With LDA + Kubo-Greenwood on PBEsol geometries, we obtain for randomly placed Al vacancies in OsAl (Pm-3m) (6.1 per 100 lattice sites, or 12% of the Al sites, atoms at rest, averaged over directions) (remark: not checked against measurements; spin-orbit coupling, which is left out, would probably raise it) a residual resistivity ρ0 of 41.8 uOhm cm and a ρ_res/c (c = defect concentration) of 6.8 μΩ cm per % of sites.
With r2SCAN+rVV10, we obtain for w-Al0.67Sc0.33N with Zn at 6.25% of the metal sites and charge-balancing vacancies at 2.08% of the N sites (cell and ions relaxed to zero stress, single Al29Sc16Zn3N47 SQS cell) a V/N_cation of 23.26 Å^3, a c/a of 1.528 and a mean u parameter of 0.3971.